Computed values

MoH2Cp2 adsorbed on Mo(321) by rev-vdW-DF2 (remark: this method missed its lab check on binding energies) => Gibbs free energy change on adsorption (harmonic) at 200 °C and 10 Pa -3.38 eV, Gibbs free energy change on adsorption (harmonic) at 300 °C and 10 Pa -3.10 eV, Gibbs free energy change on adsorption (harmonic) at 400 °C and 10 Pa -2.84 eV
pristine hexagonal La2O3(0001), Hf atom (in Cl3Hf; bonded to 3 Cl, and to 2 O of the surface) of the adsorbed product of the step HfCl4 → HfCl3* + Cl*, coverage 0.83 per nm² by r²SCAN ΔSCF on r²SCAN+rVV10 geometries (remark: not checked against measurements; the product may have lower forms; a little less sure, as it converged slowly; less sure for a transition metal in a compound) => Hf 4f7/2 core-level shift with respect to Hf bound to 4 Cl atoms in gaseous HfCl4 -3.47 eV, final-state term of ΔBE(Hf 4f7/2) vs. gas-phase HfCl4 (reference Hf bonded to 4 Cl) -1.12 eV
clean (-111)-oriented monoclinic HfO2 surface, N atom (in C4H10N; bonded to H and C, and to Hf of the surface) of reacted SiH2(NHtBu)2 (split into C4H12NSi (on Hf and O) and C4H10N (on Hf)), coverage 0.76 per nm² by HSE06 ΔSCF on r²SCAN+rVV10 geometries (remark: not checked against measurements; other products may be lower) => core-level N 1s binding-energy shift (relative to N bonded to H, C and Si in gaseous SiH2(NHtBu)2) -1.40 eV
missing O atom with H added, near the boundary of amorphous Al2O3 on amorphous InGaZnO4, 1.2 Å into the amorphous Al2O3 from interface 1 by HSE06 (remark: one site in one model; shallow levels aren't counted; the passivant doesn't stay bonded at the defect; includes a wider rearrangement of the stack) => thermodynamically stable charge state for all Fermi levels in the gap of amorphous InGaZnO4 3 e
amorphous InGaZnO4, O atom (neighbours Ga at 1.97 Å (which has 4 O), Zn at 2.03 Å (5 O), In at 2.09 Å (5 O), In at 2.33 Å (4 O); 2.39 Å from the defect) at an O vacancy (charge 0; the missing O was bonded to 1 In, 2 Ga and 1 Zn; nearest metals In at 1.6 Å, Zn at 2.0 Å, Ga at 2.3 Å, Ga at 2.5 Å and Ga at 2.8 Å) by LAK on r²SCAN geometries (remark: such values missed their lab check; a learned potential made the glass; the sign means little, as η is near 1) => nuclear quadrupole coupling constant C_Q of ¹⁷O -1.75 MHz, asymmetry parameter of the nuclear quadrupole interaction 0.91
a shorted capacitor of polar (Pca21) Hf0.5Zr0.5O2 (001) between Mo(110) electrodes, 8 cation planes thick, ordered alloy, bcc Mo strained to fit the film, abrupt single-domain model, polarization counted from cubic fluorite, with 1/6 O added for each outermost cation at its top interface, polarized away from the top interface by PBEsol on r²SCAN+rVV10 geometries (remark: not checked against measurements) => Ez in the film (+z along the out-of-plane polarization) 0.4 MV/cm
RhCl(PF3)/Rh(211) by rev-vdW-DF2 (remark: some starts fell apart, so it may be short-lived) => q_ads (Bader) -0.31 e, work function change upon adsorption at one adsorbate per 1.07 nm² 0.34 eV, top harmonic vibrational frequency of the adsorbed species 823 1/cm
LiF(100), reaction Li(HCOO)* → Li vacancy + Li(HCOO)(g) at a top Li atom (originally bonded to 5 F), 1.18 nm² cell by rev-vdW-DF2//r²SCAN+rVV10 (remark: not checked against measurements) => etch product desorption energy 2.80 eV
hydrogen-terminated silicon (100)-(2×1) with one hydrogen atom at each end of every dimer, band of the skeletal bend at Si bonded to C, two O and Si (mixed with the skeletal bend at CH2 bonded to two C; the lower in wavenumber of 2 such; one mode per cell) at the reacting site after the step Si-H* + Si(nPr)(OMe)3 → Si-Si(nPr)(OMe)2* + MeOH, 1.2 nm² cell by rev-vdW-DF2 (remark: the product may have lower forms; less sure, as it couples to atoms that were held) => wave number (harmonic) 293 1/cm
gaseous MoCp2Br⁻, singlet, anion of: bromobis(cyclopentadienyl)molybdenum by PBE0-D3(BJ)//ωB97X-D3(BJ) => E(triplet) − E(singlet) 0.34 eV
parallel-stacked bilayer WS2 at the midpoint of the sliding path from AbA BcB to AbA CaC, under a vertical pressure of 8 GPa, sites lettered from the bottom, anions in capitals by HSE06-D3(BJ) on r²SCAN+rVV10 geometries (remark: not checked against measurements; sensitive to the layer spacing, which this method didn't relax) => enthalpy relative to AbA BcB stacking 70.78 meV per unit cell
the gas-phase dissociative electron attachment e⁻ + MoCl(OEt) → Mo(OEt) + Cl⁻ by B2GP-PLYP-D3(BJ)//ωB97X-D3(BJ) (remark: not checked against measurements) => reaction threshold energy from thermochemistry at 0 K 0.88 eV
gas-phase dissociative ionization e⁻ + SrMe → Sr + CH3⁺ + 2 e⁻ by PBE0-D3(BJ)//ωB97X-D3(BJ) (remark: not checked against measurements) => reaction threshold energy from thermochemistry at 0 K 11.52 eV
L12-ordered CuAu3 by PBEsol + Boltzmann transport with electron-phonon scattering (remark: the same calculation in r2SCAN missed its lab check on Hall coefficients for a constant mean free path) => ordinary RH (295 K, B → 0) -0.347 ×10⁻¹⁰ m³/C, lattice-scattering-limited Hall mobility at 295 K 7.2 cm²/(V s)
gas-phase dissociation Si(NEt2)(OMe)3 → Si(OMe)3 + NEt2 by PBE0-D3(BJ)//ωB97X-D3(BJ) (remark: not checked against measurements) => energy required to break the bond at T = 0 K 4.12 eV
the gas-phase ion-pair formation e⁻ + Ru(C6H6)(C4H6) → Ru(C6H6)⁻ + 1,3-C4H6⁺ + e⁻, ligand: butadiene by B2GP-PLYP-D3(BJ)//ωB97X-D3(BJ) (remark: not checked against measurements) => reaction threshold energy from thermochemistry at 0 K 12.23 eV
α-quartz SiO2, C at an interstitial site, charge +1, spin 1/2, about C1 symmetry, nucleus: O with 1 C at 1.17 Å, part of the defect and with the most spin by r²SCAN on HSE06 geometries (remark: a lower, rearranged state exists; in a test radical the isotropic part was over 25% off the all-electron value) => Fermi contact hyperfine coupling a_iso of ¹⁷O -44.2 MHz, anisotropic part b of the ¹⁷O hyperfine interaction (A∥ = a_iso + 2b) -74.4 MHz
YF3(010), reaction Y* + 3 F* + HI(g) → Y vacancy + YF2I(g) + HF(g) at a top Y atom (originally bonded to 8 F), 1.66 nm² cell by rev-vdW-DF2//r²SCAN+rVV10 (remark: r2SCAN+rVV10 missed its lab check on which materials etch) => energy of the overall reaction per atom removed 5.72 eV
a-Al2O3 (7.2 OH/nm²), reaction O-H* + Mo(PhEt)2 → O-Mo(PhEt)(PhEt·H)* (Mo(PhEt)2 = bis(ethylbenzene)molybdenum) at a full inhibitor layer of aniline (bound by aniline + OH* → C6H6N* + H2O; 4.5 per nm²), 1.11 nm² cell by optB88-vdW//r²SCAN+rVV10 (remark: not checked against measurements; a structure isn't fully relaxed; a surface atom is drawn up, over an unknown barrier; from a constrained structure, not a true saddle; one patch of a glass that a learned potential made; the slab has a lower form) => ΔETS (vs. separated reactants) 8.53 eV, ΔETS = ETS(with inhibitor) − ETS(without inhibitor), best site on each surface 8.50 eV
unsupported 8-cation-layer ZrO2 (-101) slab cleaved from the monoclinic P21/c phase, with 5 H2O taken up on each face per 35 Å² cell by r²SCAN on r²SCAN+rVV10 geometries (remark: not checked against measurements) => relative energy ΔE taking the bulk m-phase (P21/c) and isolated H2O at 0 K as zero -231.3 meV per cation
asymmetric (-1 1 0)/(0 0 -1) boundary in a 90.0° [110] tilt bicrystal of CsCl-type NiAl by r²SCAN + Landauer transport (remark: this method missed its lab check on pure metals' clean boundaries; a form of nearly equal energy has another resistance) => resistance-area product 0.764 fΩ m², R̄ (incident from (-1 1 0) grain) 44.6 %, R̄ (incident from (0 0 -1) grain) 42.3 %, G/A (Landauer) 0.5681 ×10¹⁵ S/m²
reaction Ru(C2H5)Cp(CO)2* + O* → Ru(cyclo[CCHCHCHCH])(C2H5)(CO)2* + OH* on Ru(0001) by rev-vdW-DF2 (remark: this method puts whole depositions too far uphill; a ligand is bound by another atom than usual) => energy change of the surface reaction, each species adsorbed on its own -0.89 eV
TiN (space group Fm-3m), in biaxial tension in (110), equal strains in the plane, free along its normal by r2SCAN (remark: run without spin, though a magnetic state lies lower at the highest stress) => E_strain at 0.8% biaxial strain 2.4 meV/atom, E_strain at 2% biaxial strain 14.5 meV/atom, E_strain at 4% biaxial strain 54.8 meV/atom, E_strain at 6% biaxial strain 117.5 meV/atom, E_strain at 8% biaxial strain 200.2 meV/atom
amorphous In-Ga-Zn oxide (In:Ga:Zn = 2:1:1), O atom (bonded to 1 In and 3 Zn; 2.82 Å from the defect) at an O vacancy holding two H (charge 0; as two H on metals; the missing O was bonded to 1 In, 1 Ga and 1 Zn; nearest metals Zn at 1.5 Å, Ga at 2.0 Å, In at 2.2 Å, Ga at 2.8 Å and Zn at 3.7 Å) by LAK on r²SCAN geometries (remark: such values missed their lab check; a learned potential made the glass) => nuclear quadrupole coupling constant C_Q of ¹⁷O -2.17 MHz
clean Cu(111), reaction CoCp2 → CoC5H5* + C5H5* (CoCp2 = bis(cyclopentadienyl)cobalt), 0.88 nm² cell by r²SCAN+rVV10 => dTS(Co–C) of the bond cleaved in the reaction 2.36 Å, lower bound on ν_imag of the transition state 72 1/cm
half-Heusler MgPtSb (space group F-43m) by r²SCAN with spin–orbit coupling (remark: not checked against measurements) => areal ballistic conductance for transport normal to the (001) plane 0.578 ×10¹⁵ S/m², areal ballistic conductance for transport normal to the (110) plane 0.590 ×10¹⁵ S/m², areal ballistic conductance for transport normal to the (111) plane 0.623 ×10¹⁵ S/m², ballistic conductance per area, mean over all planes 0.599 ×10¹⁵ S/m²
aqueous oxidation of the Si-Si bond of Si(SiH3)(OH)2-SiH3 (a cluster model of silicon) by H2O2 with F⁻, 3 further explicit waters, etchant at 1 mol/L, its parts already together, multistep oxidation by PBE0-D3(BJ)/SMD//B3LYP-D4 (remark: this method missed its lab check) => maximum Gibbs energy rise from the reactants or any minimum to a later transition state at 25 °C 53.5 kJ/mol, common logarithm of the transition-state theory (TST) rate per bond per second with 1 molar pre-associated etchant at 25 °C 3.4
cubic GaAs, As vacancy, charge +3, atom: As with 4 Ga at 2.39 to 2.50 Å, 4.1 Å from the defect by PBEsol ΔSCF on r²SCAN geometries (remark: such values missed their lab check; one k-point can split like atoms by about 0.3 eV) => As 3d core-level shift relative to the perfect crystal 0.72 eV
Zr + Cd system (two neutral atoms in free space), lowest electronic state found, spin-unrestricted by scalar-relativistic r²SCAN => ⟨S²⟩ value at R = 2.2 Å 6.01, ⟨S²⟩ value at R = 2.4 Å 6.01, ⟨S²⟩ value at R = 2.6 Å 6.01, ⟨S²⟩ value at R = 2.8 Å 6.01
ZnTe (space group F-43m), slip by 1/6[11-2] on the (111) plane, in the glide set, under 2% tensile biaxial strain in the plane by PBEsol on r²SCAN geometries (remark: not checked against measurements) => unstable stacking fault energy γ_usf with relaxation only normal to the slip plane 602 mJ/m², generalized stacking fault energy (GSFE) at the end of the slip path, relaxed only normal to the fault plane 30.8 mJ/m²
(10-10)-plane 180° domain wall of wz-Al0.167Sc0.417Ga0.417N, the zigzag inversion boundary IDB*, one random arrangement of 216 sites by r²SCAN+rVV10 => a-axis lattice parameter (single domain) 3.330 Å, lattice parameter c of a single domain 5.107 Å
NH2/NH-terminated amorphous Si3N4 (4.3 NH2/nm², 4.3 NH/nm²), butylsilane adsorbed, 1.16 nm² cell by transition-state theory on HSE06-D3(BJ)//r²SCAN+rVV10 (remark: not checked against measurements; one patch of a glass that a learned potential made; the slab has a lower form) => Arrhenius desorption activation energy of the intact molecule at 250 °C 0.70 eV, log10 of the rate coefficient for molecular desorption in s⁻¹ at 150 °C 9.0, log10 of the rate coefficient for molecular desorption in s⁻¹ at 250 °C 10.6, log10 of the rate coefficient for molecular desorption in s⁻¹ at 350 °C 11.7, log10 of the rate coefficient for molecular desorption in s⁻¹ at 450 °C 12.4